* NbWMo [No. 156], at 2 GPa: DFT-PBE density of states within about 0.2 eV of the Fermi level 0.486 states/eV per atom, mean Fermi velocity 7.866 10⁵ m/s
* cubic perovskite SrNbO3, -0.5% uniaxial strain along [110]: WC density of states within about 0.2 eV of the Fermi level 0.248 states/eV per atom
* Cd3SeTe2 [No. 21]: DFT-PBE density of states within about 0.2 eV of the Fermi level 0.010 states/eV per atom
* LiLaPbP2 [No. 47], -2.25% biaxial strain in the (001) plane, other dimensions held: vdW-DF-cx density of states within about 0.2 eV of the Fermi level 0.278 states/eV per atom, mean in-plane stress, positive in tension -4.172 GPa
* Ag3Cu3Sn2 [No. 6]: DFT-PBE density of states within about 0.2 eV of the Fermi level 0.290 states/eV per atom
* Pd [Fm-3m]: LDA (VWN) density of states within about 0.2 eV of the Fermi level 2.241 states/eV per atom, mean Fermi velocity 2.820 10⁵ m/s
* Zr6AlSb [No. 12], +2% biaxial strain in the (001) plane, other dimensions held: DFT-PBEsol density of states within about 0.2 eV of the Fermi level 1.090 states/eV per atom, energy relative to the unstrained cell 11.38 meV/atom, mean in-plane stress, positive in tension 4.234 GPa
* PbSi2 [No. 119], on the lattice of SnSi2: DFT-PBE (remark: doubtful) density of states within about 0.2 eV of the Fermi level 0.059 states/eV per atom
* InBAsSb [No. 25]: DFT (r2SCAN) density of states within about 0.2 eV of the Fermi level 0.392 states/eV per atom, mean Fermi velocity 7.104 10⁵ m/s
* Ir3CoAl6 [No. 156]: AM05 density of states within about 0.2 eV of the Fermi level 0.575 states/eV per atom
* Hg2AsF [No. 160], at 2 GPa: LDA (VWN) density of states within about 0.2 eV of the Fermi level 0.225 states/eV per atom, mean Fermi velocity 5.039 10⁵ m/s
* Sc2AlP3 [No. 187], at 10 GPa: LDA (VWN) density of states within about 0.2 eV of the Fermi level 0.202 states/eV per atom
* Ba2Fe2OS2F2 [No. 139], -1.2% uniaxial strain along [001]: DFT-PBE (remark: doubtful: the average over energy may be far from the value at the Fermi level itself, and can even change the other way) density of states within about 0.2 eV of the Fermi level 0.315 states/eV per atom, spin polarisation near the Fermi level -49.67 %
* Ni2Ge [No. 194], at 10 GPa: DFT-PBE density of states within about 0.2 eV of the Fermi level 0.591 states/eV per atom
* NbMoN2 [P4/mmm]: DFT-PBEsol density of states within about 0.2 eV of the Fermi level 0.623 states/eV per atom, mean Fermi velocity 5.375 10⁵ m/s
* Zr9Nb [No. 187], at 10 GPa: DFT (LDA) density of states within about 0.2 eV of the Fermi level 1.188 states/eV per atom
* Ba2InVO6 [No. 123]: DFT (r2SCAN) density of states within about 0.2 eV of the Fermi level 0.079 states/eV per atom
* VSnHfSe6 [P3m1], on the lattice of VSnPtSe6: DFT (LDA) density of states within about 0.2 eV of the Fermi level 0.377 states/eV per atom, spin polarisation near the Fermi level 67.63 %, largest spin moment on one atom 1.264 μB
* ZrMoN2 [No. 123]: DFT (r2SCAN) density of states within about 0.2 eV of the Fermi level 0.639 states/eV per atom, mean Fermi velocity 5.059 10⁵ m/s
* Nb5C2Ge2Sn [R3m]: rSCAN density of states within about 0.2 eV of the Fermi level 0.727 states/eV per atom
* TaWC2 [No. 123], on the lattice of TaNbC2: DFT-PBEsol density of states within about 0.2 eV of the Fermi level 0.427 states/eV per atom, mean Fermi velocity 7.880 10⁵ m/s
* C40 VSi2 [No. 181]: DFT-PBE density of states within about 0.2 eV of the Fermi level 0.587 states/eV per atom
* Sb2GaP2As [P3m1]: DFT-PBE (remark: doubtful: it relaxed to a cell whose proportions differ from the given one's by over 8%) density of states within about 0.2 eV of the Fermi level 0.206 states/eV per atom
* CaZrCo4Si4 [No. 12], -2.25% uniaxial strain along [010]: PW91 (remark: doubtful: the average over energy may be far from the value at the Fermi level itself, and can even change the other way) density of states within about 0.2 eV of the Fermi level 0.534 states/eV per atom
* ZrNbRe2 [C2/m]: DFT (r2SCAN) density of states within about 0.2 eV of the Fermi level 0.524 states/eV per atom, mean Fermi velocity 6.321 10⁵ m/s
* TaNb3P4 [No. 6]: DFT (r2SCAN) density of states within about 0.2 eV of the Fermi level 0.630 states/eV per atom
* ScVTe10, sheet, +1.6% biaxial strain in its plane: DFT-PBE density of states within about 0.2 eV of the Fermi level 0.380 states/eV per atom, spin polarisation near the Fermi level 33.82 %, largest spin moment on one atom 1.149 μB, energy relative to the unstrained cell 4.209 meV/atom, mean in-plane stress, positive in tension 0.947 N/m
* Fe2YSi2 [I4/mmm]: DFT-PBE density of states within about 0.2 eV of the Fermi level 0.967 states/eV per atom
* WMoC2 [No. 25]: DFT-PBEsol density of states within about 0.2 eV of the Fermi level 0.187 states/eV per atom, mean Fermi velocity 5.062 10⁵ m/s
* PdNiGeSi [No. 31], +1% biaxial strain in the (100) plane, other dimensions held: DFT (r2SCAN) density of states within about 0.2 eV of the Fermi level 0.309 states/eV per atom, energy relative to the unstrained cell 2.803 meV/atom, mean in-plane stress, positive in tension 3.171 GPa
* Ge2ScGaSe5 [No. 156]: rSCAN (remark: doubtful) density of states within about 0.2 eV of the Fermi level 0.075 states/eV per atom
* SnGe [No. 8], -1% biaxial strain in the (001) plane: DFT-PBE density of states within about 0.2 eV of the Fermi level 0.429 states/eV per atom, energy relative to the unstrained cell 1.758 meV/atom, mean in-plane stress, positive in tension -1.044 GPa